According to DFT-r2SCAN, orthorhombic TaNi4B2 (Cmmm) has an interband part of Im ε(ω) at a photon energy of 0.5 eV of 104, an interband part of Im ε(ω) at a photon energy of 0.75 eV of 63, an interband part of Im ε(ω) at a photon energy of 1 eV of 42, an interband part of Im ε(ω) at a photon energy of 1.25 eV of 30, an interband part of Im ε(ω) at a photon energy of 1.5 eV of 25 and an interband part of Im ε(ω) at a photon energy of 2 eV of 22. According to DFT-r2SCAN, Mg6AgAl (I4/mmm) has a stiffness matrix element C11 of 73.7 GPa, a stiffness matrix element C12 of 21.7 GPa, a stiffness matrix element C13 of 44.8 GPa, a stiffness matrix element C33 of 55.9 GPa, a stiffness matrix element C44 of 31.6 GPa and a stiffness matrix element C66 of 26.2 GPa. According to DFT-r2SCAN, hexagonal Hf4C2PS (P-6m2) has a K0 of 187 GPa. According to DFT-r2SCAN, orthorhombic Pd3Se (Cmcm) has a per-atom electron population of the occupied Pd(4d) states of 9.3, a mean energy of the filled palladium 4d states measured from the Fermi level of -2.42 eV, a per-atom electron population of the occupied Se(4p) states of 4.2 and a mean energy of the filled selenium 4p states measured from the Fermi level of -5.14 eV. According to DFT-r2SCAN, tetragonal La2Pt4ZnGa3 (P-4m2) has a volume-normalised absorption cross-section of a small spherical particle in water over 400–700 nm of 21 μm²/μm³ and a volume-normalised absorption cross-section of a small spherical particle in water over 700–1350 nm of 5.8 μm²/μm³. At the r2SCAN+U level, trigonal YbFeTeO6 (P-31c) shows a per-atom electron population of the occupied Te(5s) states of 0.7, a band center ε_5s − E_VBM of occupied Te states of -9.60 eV, a per-atom electron population of the occupied Te(5p) states of 1.2, a band center ε_5p − E_VBM of occupied Te states of -5.63 eV, a per-atom electron population of the occupied O(2p) states of 5.0 and a band center ε_2p − E_VBM of occupied O states of -2.80 eV. According to r2SCAN+rVV10, MgIn2Te4 (I-42m) has a mean Bader charge on magnesium atoms of 1.59 e, a mean Bader charge on indium atoms of 0.82 e and a mean Bader charge on tellurium atoms of -0.81 e. At the r2SCAN+rVV10 level, BaAcON (Pca21) shows a volume per atom of 24.4 Å³/atom. According to DFT-r2SCAN, triclinic K2PdS8O26 (P-1) has a stiffness matrix element C44 of 3.1 GPa, a stiffness matrix element C55 of 11.3 GPa, a stiffness matrix element C66 of 5.1 GPa, a stiffness matrix element C14 of 1.9 GPa, a stiffness matrix element C15 of -2.8 GPa and a stiffness matrix element C16 of -2.3 GPa. According to DFT-r2SCAN, monoclinic AgAsO2 (C2) has a stiffness matrix element C11 of 80.3 GPa, a stiffness matrix element C12 of 36.7 GPa, a stiffness matrix element C13 of 40.8 GPa, a stiffness matrix element C22 of 72.8 GPa, a stiffness matrix element C23 of 30.3 GPa and a stiffness matrix element C33 of 75.1 GPa. At the DFT-r2SCAN level, orthorhombic CaCuIn2 (Cmcm) shows an interband part of Im ε(ω) at a photon energy of 3 eV of 15 and an interband part of Im ε(ω) at a photon energy of 5 eV of 4.7. At the DFT-r2SCAN level, orthorhombic La4MgZn3 (Pmmm) shows a ħω_p of 3.63 eV, an RMS Fermi velocity of 3.64 ×10⁵ m/s, a product of resistivity and mean free path of 15.7 ×10⁻¹⁶ Ω m², a plasma frequency along the direction where it is lowest of 3.44 eV, a Drude plasma energy (maximum over directions) of 3.83 eV and a ρ0λ along the best axis of 14.1 ×10⁻¹⁶ Ω m².